r²SCAN run on Ta (space group Im-3m), unsupported (111) film with a thickness of 1.81 nm, made, conduction along [1-21] at 300 K, 19 atomic planes thick (remark: not checked against measurements; magnetic here, unlike the bulk, perhaps spuriously; functionals differ widely on its moments) finished: width-normalized ballistic conductance at ΔEF = -0.2 eV = 18.7 G₀/nm, width-normalized ballistic conductance at ΔEF = -0.1 eV = 16.2 G₀/nm, width-normalized ballistic conductance at ΔEF = +0.1 eV = 14.6 G₀/nm, width-normalized ballistic conductance at ΔEF = +0.2 eV = 13.4 G₀/nm
PBEsol on rescaled r²SCAN geometries run on CoSi2 (space group Fm-3m), unsupported (110) film with a thickness of 3.01 nm, made, conduction along [001] at 300 K, 16 atomic planes thick (remark: not checked against measurements) finished: width-normalised Sharvin conductance GSh/W = 22.1 G₀/nm, Sharvin conductance per unit area = 0.569 ×10¹⁵ S/m², (G_bal/A)/(G_bal/A)_bulk = 0.706, conductivity normalised by its bulk value at the same constant τ = 0.483